With HSE06+D3(BJ), we obtain for stibnite antimony trisulfide [Pnma, no. 62] a calculated widest gap near the Fermi level of 1.812 eV and a calculated gap between filled and empty levels of 1.812 eV. As measured, Sb2S3 (Pnma) has a band gap of 1.7 eV (0 K).